FeIKO6 (P312), at 5 gigapascals | DFT (LDA) | computed energy gap 0.00 eV
ScZr7 (Immm) | DFT (r2SCAN) | DOS within ~0.2 eV of E_F 0.658 states/eV per atom
Be5Cd3S4Se4 (P3m1), at 16 gigapascals | hybrid DFT (HSE06) | ΔV/V -15.70 %
AgAu3In4O8 (R-3m) | evGW@r²SCAN | computed direct band gap 1.722 eV
AgIrNi4 (P3m1) | MACE-MPA-0 (machine-learned potential) | volume 12.8 Å3/atom
AsGa4N2P (P3m1), P3m1-ordered, unlike-pair fraction 20% | PET-OMat-S (machine-learned potential) | enthalpy of formation -0.16 eV per atom
NaLi2AcSb2 (P-3m1) | PET-OMat-S (machine-learned potential) | volume 26.1 Å3/atom
CSiY3 (Pm-3m) | PET-OMat-S (machine-learned potential) | enthalpy of formation -0.52 eV per atom
CaNaP (F-43m) | r²SCAN50 | computed energy gap 4.70 eV
NY5 (R-3m), -1.5% uniaxial strain parallel to [1-100] | PET-OMAD-S (machine-learned potential) | volume 25.2 Å3/atom
S2Se2WZr (P3m1) | optB88-vdW | DOS within ~0.2 eV of E_F 0.311 states/eV per atom
La3Ru2Sn3 (C2/m) | hybrid DFT (HSE06) | enthalpy of formation -0.72 eV per atom
VCrIr6 (P4/mmm) | MACE-MPA-0 (machine-learned potential) | volume 14.1 Å3/atom
Ca3SeTe2 (P-3m1) | DFT-PBEsol | hole conductivity effective mass (directional harmonic mean) 0.332 m_0 | Hill-averaged shear modulus G_H 28.00 GPa | E_VRH 69.27 GPa | second-order elastic constant C11 78.61 GPa | second-order elastic constant C12 22.96 GPa
Sc3Ga2Al2N7 (R3m), +2.4% uniaxial strain along [11-20] | r²SCAN0 | computed energy gap 2.75 eV
TaCo3B2 (P6/mmm) | PBEsol+SOC | DOS within ~0.2 eV of E_F 0.503 states/eV per atom
Ni3Pt5Si4 (I-42m), I-42m order with 58% unlike pairs | optPBE-vdW | volume 14.9 Å3/atom
AuCuPdSn (Ama2) | DFT (r2SCAN) | density ρ 12.28 g/cm³ | ⟨d_NN⟩ 2.693 Å | unit-cell parameter a 4.604 Å | cell parameter along the b axis 9.937 Å | cell parameter along the c axis 5.740 Å | average nearest-neighbor distance at the 12-coordinate Pd site 2.860 Å
InSr2 (P-62m) | r²SCAN+SOC (remark: doubtful) | DOS within ~0.2 eV of E_F 0.776 states/eV per atom
CuRu3Ti4 (Pmmm) | DFT (r2SCAN) | unit-cell parameter a 3.075 Å | cell parameter along the b axis 4.327 Å | cell parameter along the c axis 8.676 Å | density ρ 8.030 g/cm³ | ⟨d_NN⟩ 2.652 Å
BaPb2Te3 (P-3m1) | DD-r²SCANH | strong-absorption onset (α = 10 μm⁻¹) 2.374 eV | R(589 nm) 39.04 % | optical constant n at 589 nm 4.330 | imaginary part of the refractive index at 589 nm 0.075 | optical constant n at 193 nm 0.910 | imaginary part of the refractive index at 193 nm 1.215
Br (elemental bromine) (I4/mmm) | r²SCAN+rVV10 | unit-cell parameter a 2.839 Å | cell parameter along the c axis 6.944 Å | density ρ 4.741 g/cm³ | ⟨d_NN⟩ 2.839 Å; vs measured: Br2 (orthorhombic, Cmce): density = 4.1 g/cm³
AgCdInSe3 (Cm), Cm-ordered, unlike-pair fraction 57% | TM (remark: doubtful: it includes the strain energy of another functional's geometry) | enthalpy of formation -0.36 eV per atom
Cd2SiO4 (cadmium orthosilicate) (I4/mmm), same cell size and shape as Ca2SiO4 | hybrid DFT (HSE06) | computed direct band gap 3.485 eV